Calculated properties

1. Si0.5Ge0.5(100) decorated with OH on each dimer's Si atom and H on its Ge atom, zigzag along the row, band of the Ge-H stretch of GeH bonded to Ge and two Si (one mode per cell) at the reacting site after the step O-H* + MoO2Cl2 → O-MoO2Cl* + HCl, simulation cell of 1.2 nm²: PBEsol (remark: one random arrangement of the alloy; the product may have lower forms) avg. bond length (stretching bonds) 1.545 angstrom
2. HfO2 (hafnium oxide) in Pca21, #29, C_O defect, O site type: 4 × Hf at mean 2.18 Å, spin polarization 0 μB at q = +4 and 1 μB at q = +3, metastable minimum used for q = +4: DD-r2SCAN (remark: it has rearranged away from the named sites; such values missed their lab check) PL band width W(0 K) for electron capture by the +4 state 0.55 eV, emission FWHM at 0 K for hole capture in charge state +3 0.57 eV
3. ordered Hf0.5Zr0.5O2 in Pc, #7, Co_Hf defect, polar orthorhombic phase, Hf and Zr in alternate (001) planes, charge -2, spin 3/2, about C1 symmetry, nucleus: Hf with 7 O at 2.04 to 2.30 Å, 3.71 Å from the atom with the most spin: DD-PBE0 on HSE06 geometries (remark: hardly checked against measurements for such a metal; the isotropic part lacks core polarization) isotropic hyperfine coupling constant of ¹⁷⁷Hf 0.89 MHz, ¹⁷⁷Hf dipolar HFC A_dip (A∥ = A_iso + 2A_dip) 0.11 MHz
4. 4H-SiC(1-100) with an overlayer of SiO2, Si atom (bonded to 3 O at 1.65 to 1.72 Å; 1.5 Å from the defect's centre; 5.5 Å into the amorphous SiO2 from the interface) at an O vacancy (charge 0; 4.6 Å into the amorphous SiO2 from the interface) in a stack: PBEsol ΔSCF on HSE06 geometries (remark: atoms' shifts narrowly missed their lab check; one small model of the interface; the frozen core made Si's shifts 12% too large in test molecules; includes this model's interface dipole) ΔEB(Si 2p) relative to the mean EB inside the 4H-SiC without the defect 2.14 eV, ΔE_init(Si 2p) relative to the mean binding energy inside defect-free 4H-SiC 1.52 eV, Si 2p CLS, final-state part (ref. mean line inside defect-free 4H-SiC) 0.62 eV
5. a-GaZnO (Ga:Zn = 2:1), O atom (bonded to 2 Ga and 2 Zn; 3.57 Å from the defect) at an O vacancy (charge 0; the missing O was bonded to 2 Ga and 2 Zn; nearest metals Zn at 2.1 Å, Ga at 2.2 Å, Ga at 2.2 Å, Zn at 2.3 Å and Ga at 3.5 Å): HSE06 on r2SCAN geometries (remark: such values missed their lab check; a learned potential made the glass) ¹⁷O quadrupole coupling constant (C_Q) -3.14 MHz
6. hexagonal GeO2, nearest-neighbor H_i–Vac_Ge pair, charge state -3, C1 symmetry: RPBE at r2SCAN's lattice bond length r(H–O) at the defect centre (72-site cell, one-point Brillouin-zone sampling) 1.065 angstrom, H···O distance from the defect's H to the nearest acceptor it faces (72-site supercell, single k-point) 1.464 angstrom
7. the reaction Al(CH2CHCH2)I* → AlI* + CH2CHCH2* on Al-terminated Ni2Al3(10-11): RPBE//rev-vdW-DF2 (remark: this method puts whole depositions too far uphill) reaction energy relative to isolated adsorbed species, without coadsorbate interactions -0.54 eV
8. HCl-covered hexagonal La2O3(0001) (3.3 HCl per nm², starting from the bare surface), removal of one surface atom as H2O(g), cell area 1.20 nm²: RPBE//r2SCAN+rVV10 (remark: not checked against measurements; a rebuilt layer, which a real surface needn't reach; an upper bound) lowest removal energy found among the sites, with any ligands supplied by the surface 0.70 eV
9. the reaction Rh(CH2CHCHCH2)(Cp)* → Rh(Cp)* + CH2CHCHCH2* on Rh(100): harmonic transition-state theory on rev-vdW-DF2 (remark: this method missed its lab check on barriers; an adsorbate's ring lies on the surface, and has nearly left its metal; it probably has a faster way to split) log10 k_fwd (s⁻¹) at 200 °C 5.8, log10 k_fwd (s⁻¹) at 300 °C 7.0, log10 k_fwd (s⁻¹) at 400 °C 7.9
10. gas-phase ion-pair formation e⁻ + Nb(NtBu)(OH) → Nb(NtBu)⁺ + OH⁻ + e⁻: CCSD(T)//ωB97X-D3(BJ) (remark: not checked against measurements; a ground state's spin is unsure) thermochemical reaction threshold ΔE(0 K) 9.58 eV
11. •In≡P2O dangling bond with an added Cl, near the Al2O3/InP(001) interface with In termination, in InP, 0.3 Å from the lower cation-terminated InP(001)/Al2O3 interface (no. 2): HISS (remark: one site in one model; the site was built around H, so may be tight; a lower structure may be missing; the passivant also bonds to other atoms; not checked against measurements) Eb(Cl) at constant q = 0 (vs. free Cl atom, Eb > 0 means bound) 3.81 eV
12. zinc-blende GaAs, nearest-neighbor H_i–Sn_Ga pair, charge +1, spin 1/2, about C3v symmetry, nucleus: Sn with 4 As at 2.60 to 2.95 Å, part of the defect and with the most spin: r2SCAN on HSE06 geometries (remark: this charge is never the stable one) spin density integrated over the atom's Voronoi cell 0.310 electrons
13. ZrSi2 in Cmcm, Be migration by the vacancy mechanism, on Si's site, paired with a vacancy of Si, axes c < a < b: PBEsol on r2SCAN geometries (remark: not checked against measurements) vacancy–solute binding energy, positive for attraction -0.23 eV
14. 2H-MoS2 in P63/mmc, Nb on Mo's site next to O on S's site, 2H polytype, at the measured lattice, charge -1, Cs symmetry, atom: the defect's O, with 2 Mo and 1 Nb as neighbours: r2SCAN Einstein frequency along the stiffest axis (all other atoms fixed) 516 cm-1, middle principal Einstein frequency of the atom with the rest of the lattice held fixed 468 cm-1, lowest principal Einstein frequency of the atom with the rest of the lattice held fixed 465 cm-1
15. BiSbTe3 in P2/m, #10, Re_Sb defect, ordered alloy: r2SCAN+rVV10 (remark: the spin is unsure) number of unpaired electrons in the +1 charge state 3, number of unpaired electrons in the 0 charge state 2, local magnetic moment on the Re atom in charge state +1, within its PAW sphere 2.09 μB, local magnetic moment on the Re atom in charge state 0, within its PAW sphere 1.48 μB
16. Ge(100)-(2×1):H with H–Ge–Ge–H dimers, In atom (in C2H6In; bonded to 2 C, and to Ge of the surface) of reacted InMe3 (split into C2H6In (on Ge) and CH3 (on Ge)), coverage = 0.78/nm2: r2SCAN ΔSCF on r2SCAN+rVV10 geometries (remark: its lab check passed, but had no case like this; its calibration, in a metal, may not carry over; other products may be lower) binding energy Eb of the indium 3d5/2 level with respect to the vacuum level of the surface without adsorbates (calibrated to one measured line) 449.30 eV
17. H elimination from cyclo[C(CH3)(SiH3)CHCHCHCH]* to cyclo[C(CH3)(SiH2)CHCHCHCH]* + H* on HfSi(210) with Si termination (axes b < c < a): optB88-vdW//rev-vdW-DF2 (remark: the same calculation in rev-vdW-DF2 missed its lab check) Ea from the adsorbed reactant 0.26 eV, apparent activation barrier, referenced to the gas-phase reactant -1.67 eV
18. perovskite BaTiO3 with 2 Na for Ba and 2 Ta for Ti in 8 formula units, one quasi-random cell, stress-free, space group Cm: HSE06 on r2SCAN+rVV10 geometries (remark: not checked against measurements) computed VBM–CBM gap 3.69 eV
19. alpha-Al2O3 in R-3c, #167, Re_Al defect, charge -1, spin 1/2, about C1 symmetry, nucleus: Re with 6 O at 2.08 to 2.13 Å, part of the defect and with the most spin: PBEsol on HSE06 geometries (remark: transition-metal guests' couplings missed their lab check; the orbital term is left out, and may be large) anisotropic ¹⁸⁷Re hyperfine constant b (A∥ = a + 2b) -229 MHz
20. N adatom on the Ir(211) surface with an initial CHC areal density of 3.7 nm⁻², A = 1.09 nm²: rev-vdW-DF2 (remark: the search may have missed a lower arrangement of the layer) closest N(ads)–Ir(surf) contact 1.92 angstrom
21. Ni-Al compound NiAl in Pm-3m, #221, vacancy-mediated Cd diffusion, on the Al sublattice, in a pair with one Al vacancy: PBEsol on r2SCAN geometries (remark: not checked against measurements; an upper bound; activation energies built on it missed their lab check) barrier to long-range 3D migration 2.16 eV, highest transition-state energy among the impurity hops, referenced to the ground-state impurity–vacancy complex 1.85 eV
22. interstitial Rh in amorphous LaAlO3, in the 0 charge state, mean over the most stable site of each cell: r2SCAN (remark: not checked against measurements; a learned potential made the glass) insertion energy relative to bulk Rh 2.59 eV, E_sol vs. isolated Rh atom -2.82 eV
23. terbium-doped tetragonal HfO2 (space group P42/nmc) with Tb on 18.8% of its cation sites and compensating vacancies on 4.69% of its O sites, no applied stress, one SQS realization with cell contents Hf26Tb6O61: HSE06 on r2SCAN+rVV10 geometries (remark: not checked against measurements; the polar phase is strongly distorted; the tetragonal cell is distorted, and is tetragonal only on average; nearer to cubic than to tetragonal; 4f levels left out) highest occupied energy level vs. that of the polar Pca2_1 polymorph, aligned on the anions 0.09 eV, ΔE_CBM vs polar Pca21 phase (anion alignment) 0.12 eV
24. C-type Y2O3, nearest-neighbor N_O–F_O pair, charge -1, spin 1/2, about C1 symmetry, nucleus: F with 4 Y at 2.30 to 2.46 Å, part of the defect, 2.32 Å from the atom with the most spin: DD-PBE0 on HSE06 geometries (remark: this charge is never the stable one) ¹⁹F isotropic hyperfine interaction A_iso 226 MHz, ¹⁹F axial hyperfine parameter (A∥ − a_iso)/2 29.7 MHz, spin density integrated over the atom's Voronoi cell 0.097 electrons